Within SevenNet-l3i5+D3(BJ) (machine-learned potential), half-Heusler TiCoAs [F-43m] is found to have a bulk modulus of 137 GPa.
Within WC, the (100) surface of Ta2VSi2 [P4/mbm] (12.9 Å film) (remark: doubtful: it includes the strain energy of another functional's geometry) is found to have a surface energy of 2.81 J/m2.
Pd5Se [C2/m] was studied in SevenNet-0 (machine-learned potential), where its lowest optical phonon at the zone centre (negative if imaginary) equals -98.86 cm⁻¹.
A (11-20)-oriented surface of AgInSe2 [R3m, rhombohedral] (thickness t = 6.5 Å) was studied in PBEsol, where its electron affinity equals 4.66 eV.
Within HISS, a neutral Zn interstitial in Cd5ZnS2Te4 [Pm, monoclinic] (24-atom host supercell) (remark: doubtful: the k-points may have missed a band edge, or a crossing of bands) is found to have a calculated gap between filled and empty levels of 0.640 eV.
A neutral La vacancy in Ba3MgLa3Se8 [R-3m] (30-atom cell, from the pure elements) was studied in SevenNet-0 (machine-learned potential), where its formation energy equals 5.05 eV.
Within LDA, MgCu2Zn6 [C2/m, monoclinic] is found to have a density of states within about 0.4 eV of the Fermi level of 0.278 states/eV per atom.
A neutral In vacancy in Ni6In2C [Fm-3m] (36-atom cell, from the pure elements) was studied in r²SCAN+rVV10, where its formation energy equals 2.21 eV.